r2SCAN+rVV10 run on monoclinic C2H7O8PSr [P21/c, #14] finished: energy separation ΔE to the next valence band = 0.00 eV
r2SCAN run on LaHfAuAs3 [P21/m] finished: calculated bandgap = 0.00 eV
r2SCAN+rVV10 run on monoclinic S5SeTa2W [Cm, #8] finished: shortest W–S distance = 2.42 Å, shortest Ta–S distance = 2.45 Å, shortest W–Se distance = 2.55 Å
r2SCAN+rVV10 run on orthorhombic CoRb2S4V [Fddd, #70] finished: separation of the two highest valence bands in the VBM spin channel = 0.00 eV